Simulation summary

Crystal & Symmetry & Functional & Shear modulus [GPa] & Young's modulus [GPa] \\
\hline
strontium lutetium oxide & Pnma & r²SCAN & 78 & 196 \\
YTaRu$_{2}$ & Fm$\bar{3}$m & r²SCAN & 77 & 203 \\
Cs$_{2}$AgTaTe$_{4}$ & Fddd & r2SCAN+rVV10 & 5 & 14 \\
Cs$_{2}$Bi$_{2}$ZnS$_{5}$ & Pnma & r2SCAN+rVV10 & 19 & 48 \\
AgGaAl$_{4}$S$_{8}$ & P$\bar{4}$2m & r²SCAN & 22 & 57 \\
Sr$_{3}$Al$_{3}$Ge$_{2}$SbO$_{14}$ & P321 & r²SCAN & 52 & 133.7 \\
Hf6NiGa2 & P-62m & r²SCAN & 74 & 186 \\
YNi2Al3 & P6/mmm & r²SCAN & 78 & 194 \\
Pt$_{3}$Bi$_{2}$Se$_{2}$ & C2/m & r²SCAN & 15 & 41 \\
K$_{2}$NaTiOF$_{5}$ & I4mm & r²SCAN & 29 & 73 \\
ZnMoN$_{2}$ & P6$_{3}$mc & r²SCAN & 125 & 323 \\
α-copper(II) orthovanadate & P$\bar{1}$ & r2SCAN+U & 34 & 90 \\